Calculated properties

1. aqueous species Cu(C₂H₄NO₂)(OH)⁻, linear, singlet, ligand bound by 1 amine N; ligand, in any protonation state: glycinate: B3LYP-D4/C-PCM with no outer waters harmonic wavenumber of the highest-frequency mode 3808 cm^-1
2. gas-phase dissociative ionization e⁻ + GaMe(OAc) → GaMe⁺ + OAc + 2 e⁻: PBE0-D3(BJ)//ωB97X-D3(BJ) (remark: not checked against measurements) thermochemical threshold E_th(0 K) 10.72 eV
3. otherwise chlorine-terminated Si(001)-2×1 surface, reaction C2H4(g) → C2H4* (addition to dangling bonds; one C atom bonds to each site) at the two atoms of one dimer (bare Si and bare Si), 2.36 nm² cell: RPBE//r²SCAN+rVV10 (remark: r2SCAN+rVV10 missed its lab check on barriers) activation energy E_a measured from the adsorbed state 0.00 eV, TS energy relative to isolated reactants -0.23 eV, E_a,rev 1.57 eV
4. a-InGaO (In:Ga = 1:5), O atom (bonded to 3 Ga; 3.46 Å from the defect) at an O vacancy (charge +2; the missing O was bonded to 3 Ga; nearest metals Ga at 2.0 Å, Ga at 2.2 Å, Ga at 2.3 Å, Ga at 3.2 Å and Ga at 3.9 Å): r²SCAN (remark: such values missed their lab check; a learned potential made the glass) ¹⁷O C_Q -4.72 MHz, EFG asymmetry parameter η 0.29